First-principles data

When a Sr_{Ba} center (6-fold site) in Ba3SeO6 in #148 (sublattice concentration 1/9) is calculated with mBEEF, the ΔE_sub is -0.58 eV. We ran MACE-MPA-0 (machine-learned potential) on a Pd_{Ag} center in AuAgF6 in #149 (sublattice concentration 1/6) and found that its ΔE_sub is -0.02 eV. We ran HSE on a Hf_{La} center in SrLa2S2F4 in #139 (sublattice concentration 1/10) and found that its ΔE_sub is 3.61 eV. We ran optB88-vdW on a Cu_{Ir} center in ZrIrRhIn in #119 (sublattice concentration 1/8) (remark: doubtful: it includes the strain energy of another functional's geometry) and found that its ΔE_sub is 1.33 eV. We ran HSE on Sn substituting for Al in Nb5Al in C2/m (1 in 4) and found that its ΔE_sub is -0.13 eV. When a Fe_{Ta} center in C15 TaCr2 (sublattice concentration 1/8) is calculated with MACE-MPA-0 (machine-learned potential), the ΔE_sub is 1.26 eV. We ran HSE on O substituting for N (site 2 of 3) in Nb3CN2 in P-6m2 (1 in 16) (remark: doubtful: it includes the strain energy of another functional's geometry) and found that its ΔE_sub is -1.89 eV. We ran r²SCAN+rVV10 on a P_{Se} center (site 2 of 9) in a sheet of HfSn4SSe9 (sublattice concentration 1/18) and found that its ΔE_sub is 2.36 eV. We ran HSE on a Se_{Pb} center (site 1 of 2) in red lead in #55 (sublattice concentration 1/12) and found that its ΔE_sub is 0.87 eV. We ran HSE on a Sn_{Sb} center in Sr2ZnSb2 in #72 (sublattice concentration 1/12) and found that its ΔE_sub is 1.65 eV. When a Si_{Sb} center in ordered In0.5Al0.5P0.5Sb0.5 in #26 (sublattice concentration 1/8) is calculated with SCAN+rVV10 (remark: doubtful: it includes the strain energy of another functional's geometry), the ΔE_sub is 0.70 eV. When a Pb_{In} center in InAl2C in #194 (sublattice concentration 1/8) is calculated with LDA (remark: doubtful: it includes the strain energy of another functional's geometry), the ΔE_sub is 0.29 eV. We ran MACE-MPA-0 (machine-learned potential) on a Nb_{Mo} center (site 2 of 3) in TiMo3Ga2C2 in #156 (sublattice concentration 1/12) and found that its ΔE_sub is -0.92 eV. We ran WC on an Au_{Pd} center (site 3 of 4) in HfPd9Zn2 in #123 (sublattice concentration 1/18) (remark: doubtful: it includes the strain energy of another functional's geometry) and found that its ΔE_sub is -0.06 eV. When an Ir_{Y} center in M'-yttrium tantalate (sublattice concentration 1/4) is calculated with GGA-PBEsol, the ΔE_sub is 9.64 eV. We ran PET-OMat-S (machine-learned potential) on a Cd_{Bi} center (site 2 of 2) in CaBi2ZrO6 in #146 (sublattice concentration 1/8) and found that its ΔE_sub is 0.93 eV. We ran optB88-vdW on a Bi_{Hg} center (site 2 of 2) in Hg2Zn4S3Se3 in #156 (sublattice concentration 1/8) (remark: doubtful: it includes the strain energy of another functional's geometry) and found that its ΔE_sub is 1.42 eV. When a Co_{Mo} center in molybdenum monoboride in #15 (sublattice concentration 1/14) is calculated with r²SCAN, the ΔE_sub is 1.32 eV. We ran PET-MAD-S 1.6 (machine-learned potential) on a Si_{Ga} center (site 1 of 3) in ordered In0.5Ga0.375Al0.125Sb in #6 (sublattice concentration 1/6) and found that its ΔE_sub is 1.09 eV. We ran PET-OMat-S (machine-learned potential) on Mo substituting for Ru in Ru2CoNi2Al5 in P4/mmm (1 in 8) and found that its ΔE_sub is 1.66 eV. When a Ga_{In} center in Ba4ZnIn2 in #139 (sublattice concentration 1/8) is calculated with SevenNet-l3i5 (machine-learned potential), the ΔE_sub is 0.29 eV. When a La_{Ba} center (6-fold site) in Ba5Co5O14 in #164 (sublattice concentration 1/5) is calculated with r²SCAN+rVV10, the ΔE_sub is -2.04 eV. We ran LDA on a Te_{Bi} center in Y4Sb3Bi in #221 (sublattice concentration 1/4) (remark: doubtful: it includes the strain energy of another functional's geometry) and found that its ΔE_sub is -1.29 eV. When a Lu_{Mn} center in Heusler MnFe2Si (sublattice concentration 1/8) is calculated with AM05 (remark: doubtful: it includes the strain energy of another functional's geometry), the ΔE_sub is 0.61 eV.